Simulation summary

formula; space group; case; theory; remark; average transverse strain [%]
SnMoS4; P-6m2; +1.5% uniaxial strain along [0001]; PBE+D3(BJ); -; -0.050
SnGe4SeTe4; R3m; +0.75% uniaxial strain along [0001]; GGA-PBEsol; -; -0.178
CoNiSi₄; R3̄m, no. 166; uniaxial strain ε = -0.75% along [112̄0]; GGA-PBE; -; 0.223
TaNiAl₂; I4̄m2, no. 119; uniaxial strain ε = -4.5% along [001]; GGA-PBE; -; 1.639
WMo3SeTe7; P3m1; -3% uniaxial strain along [11-20]; rev-vdW-DF2; -; 0.589
Zn₈Se₇Te; R3m, no. 160; uniaxial strain ε = +1.5% along [0001]; GGA-PBEsol; -; -0.358
TaVN₂; P6̄, no. 174; uniaxial strain ε = -0.75% along [11̄00]; r²SCAN; -; 0.196
D019 Ti3Ga; P63/mmc; +1.5% uniaxial strain along [11-20]; r²SCAN; -; -0.478
BaYbPBr; R3m, no. 160; uniaxial strain ε = -2.4% along [0001]; GGA-PBE; -; 0.602
LiBaBi; P-62m; +1% uniaxial strain along [0001]; GGA-PBE; -; -0.319
SnP3; R-3m; +3% uniaxial strain along [0001]; GGA-PBE; -; -0.609
NbO₂; I4₁/amd, no. 141; uniaxial strain ε = -1.5% along [001]; GGA-PBEsol; -; 0.102
MnVN₂; R3̄m, no. 166; uniaxial strain ε = -3% along [112̄0]; GGA-PBE; -; 0.795
PtAu; P6̄m2, no. 187; uniaxial strain ε = -0.5% along [0001]; r²SCAN; -; 0.154
Ag₃In₄; I4/mmm, no. 139; uniaxial strain ε = +0.75% along [001]; r²SCAN; -; -0.343
GaBNAs; P6̄m2, no. 187; uniaxial strain ε = +1% along [112̄0]; PBE+D3(BJ); -; -0.254
ScAlO3; R3m; +1% uniaxial strain along [11-20]; GGA-PBEsol; -; -0.335
VMn3O8; R-3m; +2.25% uniaxial strain along [11-20]; PBE+D3(BJ); -; -0.634
Cd₂ZnCl₆; P3̄m1, no. 164; uniaxial strain ε = +1.5% along [112̄0]; r2SCAN+D3(BJ); -; -0.491
SrCd₂As₂; P3̄m1, no. 164; uniaxial strain ε = +2% along [11̄00]; GGA-PBEsol; -; -0.499
CdHgSe₂; P3m1, no. 156; uniaxial strain ε = -0.75% along [11̄00]; GGA-PBE; -; 0.267
MoSiC2; P63mc; +2% uniaxial strain along [0001]; GGA-PBEsol; -; -0.486
HfMn6Sn6; P6/mmm; -0.75% uniaxial strain along [0001]; GGA-PBEsol; -; 0.139
BaMg₂Bi₂; P3̄m1, no. 164; uniaxial strain ε = +1.2% along [0001]; DFT-LDA; -; -0.285
CrCdSTe; P3m1, no. 156; uniaxial strain ε = +1% along [11̄00]; GGA-PBEsol; -; -0.353
K₂MnF₄; I4/mmm, no. 139; uniaxial strain ε = +1.5% along [110]; GGA-PBEsol; -; -0.506
CuAl; P6̄m2, no. 187; uniaxial strain ε = -0.75% along [0001]; GGA-PBE; -; 0.207
WMoSSe₃; P3m1, no. 156; uniaxial strain ε = +2% along [112̄0]; PBE+D3(BJ); -; -0.365
Ta₂W₂Se₇Te; P1, no. 1; uniaxial strain ε = +0.8% along [001]; r2SCAN+D3(BJ); doubtful: the cells may differ in a second way, such as a distortion that only some of them made, so their differences needn't come from the stated change; 0.016
Ru4GeSi3; R3; +0.75% uniaxial strain along [0001]; GGA-PBE; -; -0.184
Cs₃ZnCl₅; I4/mcm, no. 140; uniaxial strain ε = +1.5% along [110]; GGA-PBEsol; -; -0.343
PbCaSb₄O₁₂; P3̄1m, no. 162; uniaxial strain ε = -2% along [11̄00]; GGA-PBEsol; -; 0.744